Relaxed structures from a DFT study of these cases:
- Br in place of one Si atom in the top plane of the Si/Ti-terminated C54-TiSi2(131) surface; axes a < b < c
- Br in place of one Si atom 0.5 Å below the Si/Ti-terminated C54-TiSi2(131) surface; axes a < b < c
- Br in place of one Si atom 2.8 Å below the Si/Ti-terminated C54-TiSi2(131) surface; axes a < b < c
- Br in place of one Si atom 4.6 Å below the Si/Ti-terminated C54-TiSi2(131) surface; axes a < b < c

They can include metastable forms, forms that only their symmetry keeps from distorting, and reference structures, such as a clean host or a free molecule. Many lattices were held, and may come from another functional. Learned potentials proposed many of the starting structures, and made any amorphous part.

A slab (1 Br, 39 Si and 20 Ti atoms), relaxed in rev-vdW-DF2 with the first 18 atoms held:
60
Lattice="8.3057 0 0 -4.139 8.8658 0 0 0 23.3" pbc="T T F"
Si -1.577 3.965 5.5
Si 1.216 3.954 5.54
Ti 3.972 3.96 5.52
Ti -2.25 8.393 5.52
Si 0.507 8.398 5.5
Si 3.299 8.387 5.54
Si 0.493 1.588 6.075
Si 3.285 1.577 6.115
Ti 6.042 1.582 6.095
Ti -0.18 6.015 6.095
Si 2.576 6.021 6.075
Si 5.368 6.01 6.115
Ti -0.194 3.316 7.821
Si 2.562 3.321 7.801
Si 5.355 3.31 7.841
Si -0.868 7.743 7.841
Ti 1.889 7.749 7.821
Si 4.646 7.754 7.801
Si 4.61 0.957 8.327
Si -1.615 5.39 8.32
Ti 1.866 0.94 8.368
Si 7.422 0.932 8.384
Si 1.198 5.367 8.384
Ti 3.947 5.375 8.359
Si 1.183 2.658 10.136
Ti 3.953 2.669 10.109
Si 6.704 2.667 10.092
Ti -2.267 7.106 10.11
Si 0.478 7.108 10.091
Si 3.265 7.098 10.123
Si 0.467 0.292 10.679
Si 3.253 0.294 10.706
Ti 6 0.291 10.695
Ti -0.214 4.734 10.679
Si 2.549 4.74 10.656
Si 5.33 4.735 10.675
Ti -0.216 2.039 12.4
Si 2.537 2.039 12.385
Si 5.311 2.011 12.436
Ti 1.871 6.474 12.403
Si 4.63 6.479 12.392
Si -0.89 6.465 12.458
Si -1.635 4.077 12.955
Si 1.203 4.078 13.047
Ti 3.928 4.103 12.957
Ti -2.288 8.539 13.02
Si 0.431 8.506 13.031
Si 3.304 8.497 13.067
Si 6.639 1.465 14.567
Ti -2.273 5.831 14.648
Si 0.393 5.866 14.56
Si 1.156 1.449 14.669
Si 3.278 5.829 14.695
Ti 3.948 1.396 14.774
Ti -0.263 3.463 15.216
Si 2.526 3.531 15.23
Si 4.57 7.902 15.233
Si 5.273 3.528 15.25
Ti 1.837 7.908 15.255
Br 4.344 0.031 16.952

A slab (1 Br, 39 Si and 20 Ti atoms), relaxed in rev-vdW-DF2 with the first 18 atoms held:
60
Lattice="8.3057 0 0 -4.139 8.8658 0 0 0 23.3" pbc="T T F"
Si -1.577 3.965 5.5
Si 1.216 3.954 5.54
Ti 3.972 3.96 5.52
Ti -2.25 8.393 5.52
Si 0.507 8.398 5.5
Si 3.299 8.387 5.54
Si 0.493 1.588 6.075
Si 3.285 1.577 6.115
Ti 6.042 1.582 6.095
Ti -0.18 6.015 6.095
Si 2.576 6.021 6.075
Si 5.368 6.01 6.115
Ti -0.194 3.316 7.821
Si 2.562 3.321 7.801
Si 5.355 3.31 7.841
Si -0.868 7.743 7.841
Ti 1.889 7.749 7.821
Si 4.646 7.754 7.801
Si 4.61 0.959 8.336
Si -1.614 5.393 8.307
Ti 1.868 0.939 8.362
Si 7.42 0.934 8.374
Si 1.203 5.362 8.388
Ti 3.947 5.375 8.362
Si 1.207 2.656 10.138
Ti 3.94 2.67 10.132
Si 6.708 2.657 10.083
Ti -2.267 7.108 10.098
Si 0.494 7.106 10.101
Si 3.27 7.104 10.127
Si 0.471 0.306 10.649
Si 5.345 4.719 10.648
Si 3.257 0.3 10.711
Ti 6.016 0.299 10.707
Ti -0.209 4.715 10.66
Si 2.557 4.753 10.662
Si 4.682 6.461 12.296
Ti -0.245 2.017 12.39
Si -0.864 6.437 12.415
Si 2.519 2.029 12.501
Si 5.328 2.018 12.469
Ti 1.892 6.455 12.5
Si 1.15 4.006 12.893
Si -1.649 4.061 12.901
Ti 3.913 4.13 13.034
Ti -2.262 8.505 12.969
Si 0.441 8.528 12.967
Si 3.363 8.507 13.056
Ti -2.251 5.802 14.611
Si 3.62 6.198 14.596
Ti 3.89 1.406 14.715
Si 6.681 1.365 14.708
Si 0.191 5.974 14.688
Si 2.093 4.55 15.053
Ti -0.234 3.427 15.189
Si 5.423 3.454 15.178
Ti 1.816 7.874 15.197
Si -3.532 8.153 15.284
Si -1.04 7.977 15.364
Br 1.753 2.146 16.517

A slab (1 Br, 39 Si and 20 Ti atoms), relaxed in rev-vdW-DF2 with the first 18 atoms held:
60
Lattice="8.3057 0 0 -4.139 8.8658 0 0 0 23.3" pbc="T T F"
Si -1.577 3.965 5.5
Si 1.216 3.954 5.54
Ti 3.972 3.96 5.52
Ti -2.25 8.393 5.52
Si 0.507 8.398 5.5
Si 3.299 8.387 5.54
Si 0.493 1.588 6.075
Si 3.285 1.577 6.115
Ti 6.042 1.582 6.095
Ti -0.18 6.015 6.095
Si 2.576 6.021 6.075
Si 5.368 6.01 6.115
Ti -0.194 3.316 7.821
Si 2.562 3.321 7.801
Si 5.355 3.31 7.841
Si -0.868 7.743 7.841
Ti 1.889 7.749 7.821
Si 4.646 7.754 7.801
Si 4.607 0.958 8.335
Si -1.612 5.388 8.32
Ti 1.868 0.939 8.364
Si 7.422 0.934 8.381
Si 1.2 5.365 8.387
Ti 3.948 5.375 8.363
Si 1.189 2.653 10.14
Ti 3.95 2.669 10.137
Si 6.707 2.666 10.085
Ti -2.266 7.109 10.104
Si 0.485 7.102 10.104
Si 3.272 7.093 10.133
Si 0.47 0.294 10.671
Si 3.249 0.299 10.714
Ti 6.018 0.289 10.689
Ti -0.205 4.714 10.677
Si 2.535 4.738 10.656
Si 5.349 4.733 10.673
Ti -0.24 2.021 12.396
Si 4.65 6.466 12.389
Si 2.487 2.037 12.5
Si 5.346 1.992 12.468
Si -0.865 6.431 12.452
Ti 1.898 6.463 12.459
Si -1.641 4.058 12.941
Ti 3.924 4.101 12.893
Si 1.169 4.064 13.035
Ti -2.274 8.515 12.992
Si 0.452 8.501 12.955
Si 3.352 8.515 13.102
Ti 3.924 1.358 14.68
Si 6.629 1.425 14.663
Ti -2.269 5.756 14.664
Si 0.348 5.876 14.659
Si 3.354 5.773 14.755
Si 2.546 3.495 15.119
Si -3.668 7.859 15.242
Ti 1.835 7.887 15.236
Ti -0.206 3.438 15.348
Si 5.188 3.487 15.254
Si -1.099 7.96 15.344
Br -0.16 3.214 17.72

A slab (1 Br, 39 Si and 20 Ti atoms), relaxed in rev-vdW-DF2 with the first 18 atoms held:
60
Lattice="8.3057 0 0 -4.139 8.8658 0 0 0 23.3" pbc="T T F"
Si -1.577 3.965 5.5
Si 1.216 3.954 5.54
Ti 3.972 3.96 5.52
Ti -2.25 8.393 5.52
Si 0.507 8.398 5.5
Si 3.299 8.387 5.54
Si 0.493 1.588 6.075
Si 3.285 1.577 6.115
Ti 6.042 1.582 6.095
Ti -0.18 6.015 6.095
Si 2.576 6.021 6.075
Si 5.368 6.01 6.115
Ti -0.194 3.316 7.821
Si 2.562 3.321 7.801
Si 5.355 3.31 7.841
Si -0.868 7.743 7.841
Ti 1.889 7.749 7.821
Si 4.646 7.754 7.801
Si 4.601 0.959 8.319
Si -1.614 5.392 8.317
Ti 1.864 0.94 8.369
Si 7.436 0.915 8.356
Si 1.204 5.361 8.383
Ti 3.949 5.374 8.369
Si 6.757 2.683 9.984
Si 1.202 2.657 10.136
Ti 3.979 2.659 10.145
Ti -2.281 7.109 10.097
Si 0.489 7.101 10.092
Si 3.267 7.096 10.142
Si 0.447 0.31 10.68
Si 3.234 0.281 10.682
Ti 6.006 0.306 10.699
Ti -0.197 4.716 10.703
Si 2.556 4.728 10.665
Si 5.353 4.747 10.69
Si 2.429 2.06 12.383
Ti 1.889 6.44 12.442
Si -0.967 6.461 12.358
Si 4.614 6.475 12.383
Ti -0.221 2.029 12.483
Br 5.378 1.984 12.508
Ti 3.94 4.08 12.991
Si -1.433 4.228 13.016
Ti -2.294 8.538 12.984
Si 1.241 4.079 13.131
Si 0.352 8.275 13.088
Si 3.319 8.465 13.13
Ti 3.955 1.376 14.593
Ti -2.308 5.825 14.678
Si 3.307 5.828 14.746
Si 1.258 1.404 14.788
Si 0.342 5.892 14.767
Si 6.627 1.427 15.129
Ti 1.809 7.878 15.249
Si 2.575 3.447 15.317
Ti -0.24 3.459 15.27
Si -3.69 7.942 15.287
Si 5.275 3.489 15.363
Si -1.023 7.962 15.352

A slab (1 Br, 39 Si and 20 Ti atoms), relaxed in rev-vdW-DF2 with the first 18 atoms held:
60
Lattice="8.3057 0 0 -4.139 8.8658 0 0 0 23.3" pbc="T T F"
Si -1.577 3.965 5.5
Si 1.216 3.954 5.54
Ti 3.972 3.96 5.52
Ti -2.25 8.393 5.52
Si 0.507 8.398 5.5
Si 3.299 8.387 5.54
Si 0.493 1.588 6.075
Si 3.285 1.577 6.115
Ti 6.042 1.582 6.095
Ti -0.18 6.015 6.095
Si 2.576 6.021 6.075
Si 5.368 6.01 6.115
Ti -0.194 3.316 7.821
Si 2.562 3.321 7.801
Si 5.355 3.31 7.841
Si -0.868 7.743 7.841
Ti 1.889 7.749 7.821
Si 4.646 7.754 7.801
Si -1.582 5.422 8.226
Si 7.445 0.896 8.299
Si 4.606 0.961 8.334
Ti 1.872 0.936 8.379
Si 1.209 5.36 8.376
Ti 3.958 5.376 8.422
Si 6.893 2.494 10.035
Ti 3.951 2.708 10.129
Ti -2.271 7.108 10.108
Si 0.47 7.093 10.102
Si 3.234 7.136 10.149
Si 1.215 2.656 10.157
Si 0.458 0.298 10.708
Si 3.257 0.313 10.707
Ti 5.985 0.292 10.714
Ti -0.256 4.713 10.706
Si 2.413 4.762 10.682
Br 5.355 4.754 10.772
Si 2.546 2.08 12.417
Si 5.345 2.01 12.525
Ti -0.205 2.054 12.462
Si -0.862 6.456 12.531
Ti 1.865 6.478 12.495
Si 4.478 6.635 12.74
Ti 3.929 4.142 12.98
Si 0.422 8.526 12.975
Ti -2.295 8.575 12.986
Si -1.581 4.043 13.117
Si 1.208 4.077 13.124
Si 3.169 8.61 13.089
Ti 3.926 1.406 14.688
Ti -2.293 5.826 14.705
Si 0.351 5.873 14.722
Si 1.208 1.395 14.77
Si 6.561 1.472 14.779
Si 3.295 5.788 14.929
Ti -0.251 3.443 15.326
Si 2.504 3.473 15.312
Ti 1.784 7.891 15.274
Si 4.583 7.909 15.263
Si -0.997 7.966 15.304
Si 5.178 3.552 15.36
